First-principles data

We ran GGA-PBEsol on Sc4Hf4SnC6 (P2/m) and found that its volume is 16 Å³/atom.
We ran r2SCAN+U on Ba₁₀CoMo₉O₄₀ (I4̄, no. 82) (remark: the magnetic order is undecided) and found that its max. atomic moment is 0.53 Bohr magnetons, its volume magnetization μ_0M is 0.01 T and its magnetic energy difference ΔE = E_other − E_FM (lowest-energy other order) is 0.0 meV per magnetic atom.
We ran LDA on germanium monoselenide (Pnma, no. 62) and found that its total magnetic moment per atom is 0.0 Bohr magnetons per atom.
We ran r2SCAN with independent particles and HSE06's gap, at long wavelengths on HgC₁₂F₂₃ (P1̄, no. 2) (gap: HSE06, wavelength: 589, thickness: 500) and found that its static refractive index in the independent-particle approximation is 1.50 and its Δn(ω→0) in the IPA is 0.188.
When the (210) surface of B4AsP3 (Pmn21) is calculated with r²SCAN, the surface energy σ is 1.5 J/m2.
We ran r2SCAN+rVV10 on LaC₉ (P6̄2m, no. 189) and found that its volume is 11 Å³/atom.
We ran HSE on Cs₃InO₃ (P2₁/c, no. 14) and found that its total magnetic moment per atom is 0.0 Bohr magnetons per atom.
We ran HSE06 with spin-orbit coupling where it matters, at 300 K on ordered Sr₀.₅Ca₂.₅CdO₄ (Cmmm, no. 65) (carriers: electrons) and found that its density of states effective mass for electrons m_de with the HSE06 hybrid functional is 0.35 m0.
We ran r²SCAN on BaTbPt₄ (F4̄3m, no. 216) (remark: 4f moments left out) and found that its total magnetic moment per atom is 0.0 Bohr magnetons per atom.
We ran r²SCAN on the (310) surface of K2AuBi (Cmcm) and found that its surface energy σ is 0.3 J/m2.
When MgSnO3 (P-31c) is calculated with r²SCAN, the formation energy from the elements is -2.2 eV per atom.
When Ba2TiO4 (P21/c) is calculated with GGA-PBEsol, the ρ is 5.29 g/cm3 and the energy relative to competing phases is -10 meV per atom. Experimentally, Ba2TiO4 (P21/c) has a density of 5.3 g/cm³ (pycnometric).
When Ca₇AgCu₆O₁₂Cl₄ (Amm2, no. 38) is calculated with r2SCAN+rVV10, the modulus of rigidity (G) is 52 GPa and the Young's modulus E is 130 GPa.
When Li₂C₅O₅·2H₂O (C2/c, no. 15) is calculated with HSE, the calculated minimum direct band gap is 2.46 eV.
We ran r²SCAN on LaScGe (I4/mmm) (face: (0 0 1), rich: Ge) and found that its γ_(001) (most stable termination, Ge-rich limit) is 0.63 J/m2 and its work function of the most stable (001) termination in the Ge-rich limit is 2.27 eV.
When CaAg₂GeS₄ (I4̄2m, no. 121) is calculated with r²SCAN, the ρ is 3.98 g/cm3, the energy relative to competing phases is 47 meV per atom and the cohesive energy is 3.74 eV per atom.
We ran HSE on Sc2Ta3N7 (C2/m) and found that its calculated band-gap energy is 1.4 eV.
When the (10-11) surface of Li2Mo3Se4 (R-3) is calculated with r²SCAN (remark: may be polar), the surface energy σ is 0.7 J/m2.
We ran DD-RSH-CAM with spin-orbit coupling on CuAl₃PN₅ (C222₁, no. 20) and found that its calculated band-gap energy is 3.9 eV.
We ran r²SCAN on Ba₂Sr₄NiCoFeMo₃O₁₈ (P3, no. 143) and found that its modulus of rigidity (G) is 68 GPa and its Young's modulus E is 179 GPa.
We ran HSE on BaBeSiO₂F₄ (P2₁, no. 4) and found that its calculated band-gap energy is 7.7 eV.
We ran r²SCAN on a RbZr₂S₄(201) slab (P2₁/m, no. 11) and found that its E_vac − E_F is 3.5 eV.
We ran r²SCAN on CsSc₂ThTe₂ (P4mm, no. 99) and found that its volume is 32 Å³/atom.
When CaCo₇Si₃ (I4/mmm, no. 139) is calculated with r²SCAN (remark: the magnetic order is undecided), the total magnetic moment per atom is 0.0 Bohr magnetons per atom.
We ran HSE on CsLaTe₄ (P4/nbm, no. 125) and found that its calculated minimum direct band gap is 1.77 eV and its calculated SOC-corrected band gap is 0.96 eV.
We ran r2SCAN+rVV10 on CsV6Sb6 (C2/m) and found that its volume is 23 Å³/atom.
We ran r2SCAN+U on La₂MnHfO₆ (P2₁/c, no. 14) and found that its compression modulus is 152 GPa.
When BaCaSi (P4/nmm, no. 129) is calculated with optB86b-vdW, the formation energy from the elements is -0.5 eV per atom.
When LiPdH (P4/mmm) (face: (0 0 1)) is calculated with r2SCAN+rVV10 (remark: with most of the surface rearranged), the average surface energy of the equilibrium crystal shape is 0.93 J/m2, the Wulff area fraction of the main facet family is 51 %, the equilibrium crystal shape (ECS) flatness is 1, the particle elongation (Gibbs–Wulff construction) is 1.16, the equilibrium morphology sphericity is 0.96 and the ΔE_f (5 nm particle) is -0.314 eV per atom.
When Pb₃Sb₃O₁₁ (Pn3̄, no. 201) is calculated with r²SCAN, the ρ is 8.43 g/cm3, the energy relative to competing phases is 62 meV per atom and the cohesive energy is 4.20 eV per atom.
When NiMo₂O₇ (P2₁, no. 4) is calculated with r2SCAN+U, the ρ is 3.64 g/cm3 and the energy relative to competing phases is 53 meV per atom.
We ran r²SCAN on Zr₅Ti₄N₁₀ (P1̄, no. 2) and found that its formation energy from the elements is -1.9 eV per atom.